Calculated properties

When titanite-type CaAlSiO4F is calculated with HSE06, the mean bond length at the Si site for 4-fold coordination is 1.636 Å. When Cu4CoSi2S7 (C2) is calculated with r2SCAN (remark: not the ground state), the mean bond length at the Si site for 4-fold coordination is 2.160 Å. When Mg2SiGeP2As2 (C2) is calculated with HSE06, the mean bond length at the Si site for 4-fold coordination is 2.300 Å and the mean bond length at the Ge site for 4-fold coordination is 2.382 Å. When Ba4SiGeTe8 (Pm) is calculated with r2SCAN, the mean bond length at the Si site for 4-fold coordination is 2.513 Å and the mean bond length at the Ge site for 4-fold coordination is 2.580 Å. We ran HSE06 on Sn3Si3N8 (Pm) and found that its mean bond length at the Si site for 4-fold coordination is 1.771 Å and its mean bond length at the Sn site for 4-fold coordination is 2.002 Å. When Ge4Si (C2/m) is calculated with r2SCAN, the mean bond length at the Si site for 4-fold coordination is 2.398 Å. We ran r2SCAN+D3(BJ) on SiGe3S4 (Cm) and found that its mean bond length at the Si site for 4-fold coordination is 2.278 Å and its mean bond length at the Ge site for 4-fold coordination is 2.346 Å. We ran r2SCAN on Ba2Zn4Si3GeO14 (Pm) and found that its mean bond length at the Si site for 4-fold coordination is 1.635 Å and its mean bond length at the Ge site for 4-fold coordination is 1.758 Å. When Si3Ge4 (C2/m) is calculated with r2SCAN, the mean bond length at the Si site for 4-fold coordination is 2.397 Å. We ran r2SCAN on Ag4SiGeS6 (P21) and found that its mean bond length at the Si site for 4-fold coordination is 2.141 Å and its mean bond length at the Ge site for 4-fold coordination is 2.228 Å. We ran PBEsol on TiSi2O6 (Cc) and found that its mean bond length at the Si site for 4-fold coordination is 1.627 Å and its mean bond length at the Ti site for 4-fold coordination is 1.801 Å. We ran r2SCAN on Cu4Zn2SiGeS8 (Amm2) and found that its mean bond length at the Si site for 4-fold coordination is 2.156 Å.